Computed values

r²SCAN+rVV10 shifted to the HSE06 gap gives trigonal RbTlCaCl6 [P312] a RI at 589 nm (polarization ⊥ c) of 1.77 and a refractive index for 589 nm light polarised parallel to the c-axis of 1.74.

r²SCAN shifted to the HSE06 gap gives monoclinic Na2PaNpN4 [P2/m] a refractive index n for 589 nm light polarised nearly normal to the b–c plane of 2.20, a n (λ = 589 nm, E at 9° to c) of 2.87 and a RI at 589 nm (along b) of 2.99.

r²SCAN+rVV10 shifted to the HSE06 gap gives orthorhombic Ag2ZnBr2Cl2 [Pmn2_1] an a-axis refractive index at 589 nm of 1.94, a RI at 589 nm (along b) of 1.96 and a refractive index for 589 nm light polarised parallel to the c-axis of 1.97.

r²SCAN shifted to the HSE06 gap predicts that orthorhombic Au2S (gold(I) sulfide) [Cmcm] has an a-axis refractive index at 589 nm of 3.61, a RI at 589 nm (along b) of 3.71 and a refractive index for 589 nm light polarised parallel to the c-axis of 3.49.

r²SCAN+U+rVV10 shifted to the HSE06 gap gives triclinic Mo(SO4)2 [P-1] a n (λ = 589 nm, E at 51° to c) of 1.70, a n (λ = 589 nm, E at 31° to b) of 2.06 and a principal refractive index at 589 nm (7° from a) of 3.41.

r²SCAN+rVV10 shifted to the HSE06 gap gives SnN2Se2 [C2/m] a refractive index n for 589 nm light polarised normal to (001) of 2.38, a RI at 589 nm (along b) of 2.81 and an a-axis refractive index at 589 nm of 2.83.

r²SCAN shifted to the HSE06 gap gives KAlTi2O6 [C2/c] a n (λ = 589 nm, E at 33° to c) of 1.81, a RI at 589 nm (along b) of 1.86 and a principal refractive index at 589 nm (55° from a) of 1.88.

r²SCAN+rVV10 shifted to the HSE06 gap predicts that triclinic C19H14N2O3 [P-1] has a n (λ = 589 nm, E at 30° to b) of 1.64, a principal refractive index at 589 nm (36° from a) of 2.02 and a n (λ = 589 nm, E at 23° to c) of 2.07.